Formula  Case  Theory  Remark  log_10 k(300 °C) for barrier crossing by the adsorbed reactant (k in s⁻¹)  log_10 k(400 °C) for barrier crossing by the adsorbed reactant (k in s⁻¹)
α-cristobalite SiO2(101) with a single-silanol surface concentration of 4.9 × 10¹⁴ cm⁻²  reaction O-SiH(OH)2* + H2O → O-Si(OH)3* + H2 (co-reactant's ligand exchange; following O-H* + SiH(NMe2)3 → O-SiH(NMe2)2* + HNMe2 and then O-SiH(NMe2)2* + H2O → O-SiH(NMe2)(OH)* + HNMe2 and then O-SiH(NMe2)(OH)* + H2O → O-SiH(OH)2* + HNMe2; the grafted Si is bonded to one O of the surface), periodic cell with a 1.63 nm² cross section  transition-state theory on HSE06-D3(BJ)//r2SCAN+rVV10  r2SCAN+rVV10 missed its lab check on barriers; a higher saddle may lie on the way  -2.4  -0.2